Calculated properties

[DFT (r2SCAN)] cubic FeMnRb₂C₆N₆ [Fm3̄m]: average volume per atom = 18 A^3/atom